Simulation summary

crystal; system; functional; remark; result
AlH(PH3)⁺ + H + 2e⁻ channel in electron ionization of gaseous AlH2(PH3); -; ωB97M-V//ωB97X-D3(BJ); not checked against measurements; thermochemical threshold energy at 0 K 9.26 eV
amorphous phase of In-Ga-Zn-O with 1:3:2 cation stoichiometry; Ga atom (bonded to 4 O at 1.83 to 1.84 Å), pristine, quenched model 2; HSE06 on r²SCAN geometries; "such values missed their lab check; a learned potential made the glass"; quadrupole coupling C_Q of ⁷¹Ga 12.9 MHz